r²SCAN gives Nb₃Fe₃Ni₃InGa₂ [No. 44] a density of states within about 0.4 eV of the Fermi level of 0.445 states/eV per atom, a spin polarisation near the Fermi level of 2.56 %, a highest zone-centre vibration of the computed cell of 248.2 cm⁻¹, a largest spin moment on one atom of 1.644 μB and an energy of mixing from NbFeNiGa and NbFeNiIn in the F-43m structure of 9.214 meV/atom. DD-RSH-CAM gives Cd2SnO4 [Pbam] (+2.25% uniaxial strain along [001]) a calculated smallest direct gap of 3.114 eV. r²SCAN gives AgGa2AsTe2 [I-4m2] (remark: doubtful: the gap is so narrow that the bands may be inverted) a hole mass (harmonic mean over directions) of 0.079 m_e. PET-OMat-S (machine-learned potential) gives B2NP [P-4m2] (+2% uniaxial strain along [001]) a volume of 8.9 Å³ per atom. mBEEF gives NbVMo₂ [No. 123] a volume of 15.3 Å³ per atom. LDA predicts that TiMoSeTe₃ [No. 156] has a formation energy of -0.53 eV per atom. r²SCAN gives ordered Ge₂.₅Si₁.₅C₃ [No. 8] a density of states within about 0.4 eV of the Fermi level of 0.098 states/eV per atom. HISS gives InHf4N4 [I4/m] a volume of 14.1 Å³ per atom.